Calculated properties

Within r2SCAN, BaCoO2 (space group P3121) is found to have a mass per unit volume of 5.73 g/cm^3, a signed distance to the hull of all other phases (positive above) of 13 meV/atom and an atomisation energy per atom of 5.12 eV per atom. L12-ordered CoNi3 was studied in r2SCAN, where its mass per unit volume equals 9.20 g/cm^3, its signed distance to the hull of all other phases (positive above) equals 23 meV/atom, its atomisation energy per atom equals 4.66 eV per atom and its D(E_F) equals 1.11 per eV per atom. Within r²SCAN+rVV10, tetragonal CsInTe2 (space group I4/mcm) is found to have a mass per unit volume of 5.38 g/cm^3, a signed distance to the hull of all other phases (positive above) of -73 meV/atom and an atomisation energy per atom of 3.03 eV per atom. Li2AuBi (space group F-43m) was studied in r²SCAN+rVV10, where its mass per unit volume equals 9.21 g/cm^3, its signed distance to the hull of all other phases (positive above) equals 22 meV/atom, its atomisation energy per atom equals 2.83 eV per atom and its D(E_F) equals 0.10 per eV per atom. monoclinic LaBO2F2 (space group C2) was studied in r²SCAN+rVV10, where its mass per unit volume equals 4.94 g/cm^3, its signed distance to the hull of all other phases (positive above) equals 52 meV/atom and its atomisation energy per atom equals 6.66 eV per atom. hexagonal LaPd3Pt2 (space group P6_222) was studied in r2SCAN, where its mass per unit volume equals 12.72 g/cm^3, its signed distance to the hull of all other phases (positive above) equals -3 meV/atom, its atomisation energy per atom equals 5.32 eV per atom and its D(E_F) equals 0.83 per eV per atom. Within r2SCAN, orthorhombic TiTcSi (space group Pnma) is found to have a mass per unit volume of 6.66 g/cm^3, a signed distance to the hull of all other phases (positive above) of 156 meV/atom, an atomisation energy per atom of 5.95 eV per atom and a D(E_F) of 0.55 per eV per atom. Within PBE, cubic Y2PdBi2 (space group Pn-3m) is found to have a mass per unit volume of 8.03 g/cm^3, a signed distance to the hull of all other phases (positive above) of 137 meV/atom, an atomisation energy per atom of 4.23 eV per atom and a D(E_F) of 0.20 per eV per atom. trigonal Rb2PtF6 (space group P-3m1) was studied in r²SCAN+rVV10, where its mass per unit volume equals 5.66 g/cm^3 and its atomisation energy per atom equals 3.88 eV per atom. monoclinic In2SnTe4 (space group C2/c) was studied in r²SCAN+rVV10, where its mass per unit volume equals 5.92 g/cm^3 and its atomisation energy per atom equals 3.02 eV per atom. hexagonal Mn2Au (space group P6_222) was studied in r2SCAN, where its mass per unit volume equals 10.63 g/cm^3, its signed distance to the hull of all other phases (positive above) equals 114 meV/atom, its atomisation energy per atom equals 3.52 eV per atom and its D(E_F) equals 0.52 per eV per atom. Within r2SCAN, orthorhombic Yb2Al3Sn3 (space group Pmmm) is found to have a mass per unit volume of 7.44 g/cm^3, a signed distance to the hull of all other phases (positive above) of 42 meV/atom, an atomisation energy per atom of 3.44 eV per atom and a D(E_F) of 0.55 per eV per atom.